Simulation summary

crystal  symmetry  system  theory  theoretical widest gap in the density of states around E_F [eV]  theoretical HOMO-LUMO energy gap ΔE_HL [eV]
GaAlInYO6  R3, no. 146  Mg on the In site (Mg_{In}), 1 in every 4 substituted  DFT-PBEsol  3.073  0.000